Simulation summary

We ran MACE-MPA-0 (machine-learned potential) on Au2B2S2TeSe (space group #5) and found that its lowest Γ-point phonon frequency excluding acoustic modes (imaginary reported as negative) is 38.59 cm-1.
We ran r²SCAN+D3(BJ) on C6H16Cu2N2O12 (space group #2) (under an applied pressure of 1.5 GPa) and found that its lowest Γ-point phonon frequency excluding acoustic modes (imaginary reported as negative) is 69.76 cm-1.
We ran PET-OMAD-S (machine-learned potential) on AlCaGe (space group #187) and found that its lowest Γ-point phonon frequency excluding acoustic modes (imaginary reported as negative) is 53.97 cm-1.
When CuFe4Hf5 (space group #123) is calculated with PET-OMat-S (machine-learned potential), the lowest Γ-point phonon frequency excluding acoustic modes (imaginary reported as negative) is 40.58 cm-1.
When Zr2GeC MAX phase is calculated with PET-OMat-S (machine-learned potential), the lowest Γ-point phonon frequency excluding acoustic modes (imaginary reported as negative) is 73.28 cm-1.
When C5H12N2S (space group #14) (under an applied pressure of 1 GPa) is calculated with HSE06+D3(BJ), the lowest Γ-point phonon frequency excluding acoustic modes (imaginary reported as negative) is 45.52 cm-1.
When CdGaCuPt (space group #216) is calculated with DFT-PBEsol, the lowest Γ-point phonon frequency excluding acoustic modes (imaginary reported as negative) is 91.36 cm-1.
When NiScO3 (space group #62) is calculated with PET-OMat-S (machine-learned potential), the lowest Γ-point phonon frequency excluding acoustic modes (imaginary reported as negative) is 78.96 cm-1.
When Nb5Se2 (space group #139) is calculated with HSE06+D3(BJ), the lowest Γ-point phonon frequency excluding acoustic modes (imaginary reported as negative) is 21.96 cm-1.
We ran DFT-HSE06 on SnCoMg (space group #129) (remark: doubtful) and found that its lowest Γ-point phonon frequency excluding acoustic modes (imaginary reported as negative) is -378.5 cm-1.
We ran DFT-r2SCAN on AlFe3U2 (space group #194) (remark: doubtful) and found that its lowest Γ-point phonon frequency excluding acoustic modes (imaginary reported as negative) is 51.71 cm-1.
We ran SevenNet-0 (machine-learned potential) on Co2IrRu3Ti2 (space group #25) (remark: doubtful: it relaxed to a cell whose proportions differ from the given one's by over 8%) and found that its lowest Γ-point phonon frequency excluding acoustic modes (imaginary reported as negative) is 73.14 cm-1.
When AlCuRu2 (space group #10) is calculated with MACE-MPA-0 (machine-learned potential), the lowest Γ-point phonon frequency excluding acoustic modes (imaginary reported as negative) is 63.31 cm-1.
We ran DFT-PBEsol on MgCu3 (space group #221) and found that its lowest Γ-point phonon frequency excluding acoustic modes (imaginary reported as negative) is 151.8 cm-1.
When Sn2Co2Cu (space group #51) is calculated with PET-OMat-S (machine-learned potential), the lowest Γ-point phonon frequency excluding acoustic modes (imaginary reported as negative) is 87.89 cm-1.
We ran MACE-MPA-0 (machine-learned potential) on AuNaCl4 (space group #15) and found that its lowest Γ-point phonon frequency excluding acoustic modes (imaginary reported as negative) is 30.05 cm-1.
When LaErNi4Ga2 (space group P-6m2) is calculated with PET-OMat-S (machine-learned potential), the lowest Γ-point phonon frequency excluding acoustic modes (imaginary reported as negative) is 63.57 cm-1.
We ran DFT-PBEsol on Li2UF8 (space group I4/mmm) and found that its lowest Γ-point phonon frequency excluding acoustic modes (imaginary reported as negative) is -122.3 cm-1, its ⟨ε∞⟩ is 2.702, its directionally averaged long-wavelength refractive index is 1.644 and its Δn (ne − no) is 0.044.
We ran DFT (LDA) on a freestanding sheet of TiS2 and found that its lowest Γ-point phonon frequency excluding acoustic modes (imaginary reported as negative) is 184.9 cm-1.
We ran HSE06+D3(BJ) on C4H3Cl2NS (space group #14) (under an applied pressure of 1.5 GPa) and found that its lowest Γ-point phonon frequency excluding acoustic modes (imaginary reported as negative) is 23.27 cm-1.
We ran PET-OMat-S (machine-learned potential) on Ti4CoNi3Ge4 (space group I-42m) and found that its lowest Γ-point phonon frequency excluding acoustic modes (imaginary reported as negative) is 110.8 cm-1.
When Mn2GeBr6 (space group #162) is calculated with rev-vdW-DF2, the lowest Γ-point phonon frequency excluding acoustic modes (imaginary reported as negative) is 49.43 cm-1.
We ran PET-MAD-S 1.6 (machine-learned potential) on TaNbW4 (space group C2/m) and found that its lowest Γ-point phonon frequency excluding acoustic modes (imaginary reported as negative) is 118.7 cm-1.
When AuCaAs (space group #187) is calculated with DFT-PBEsol, the lowest Γ-point phonon frequency excluding acoustic modes (imaginary reported as negative) is 18.77 cm-1.
We ran DFT-HSE06 on PtPd2Cu (space group P4/mmm) and found that its lowest Γ-point phonon frequency excluding acoustic modes (imaginary reported as negative) is 132.0 cm-1.
We ran rVV10 on C34H26 (space group #2) (under an applied pressure of 0.5 GPa) and found that its lowest Γ-point phonon frequency excluding acoustic modes (imaginary reported as negative) is 60.68 cm-1.
We ran PET-MAD-S 1.6 (machine-learned potential) on kesterite SnHgCu2Se4 and found that its lowest Γ-point phonon frequency excluding acoustic modes (imaginary reported as negative) is 40.03 cm-1.
We ran DFT-PBEsol on SiGe (space group #187) (-0.75% biaxial strain parallel to (10-10)) and found that its lowest Γ-point phonon frequency excluding acoustic modes (imaginary reported as negative) is 58.50 cm-1.
We ran MACE-MPA-0 (machine-learned potential) on Ti2SnSrO6 (space group #146) (remark: doubtful: it relaxed to a cell whose proportions differ from the given one's by over 8%) and found that its lowest Γ-point phonon frequency excluding acoustic modes (imaginary reported as negative) is 100.6 cm-1.
When Cd2SnPb3S6 (space group #164) is calculated with MACE-MPA-0 (machine-learned potential), the lowest Γ-point phonon frequency excluding acoustic modes (imaginary reported as negative) is 14.94 cm-1.
We ran DFT-PBEsol on LaAuZnSb2 (space group P3m1) and found that its lowest Γ-point phonon frequency excluding acoustic modes (imaginary reported as negative) is 55.86 cm-1.
When SnF4 (space group #15) (under an applied pressure of 3 GPa) is calculated with PET-OMat-S+D3(BJ) (machine-learned potential), the lowest Γ-point phonon frequency excluding acoustic modes (imaginary reported as negative) is 115.2 cm-1.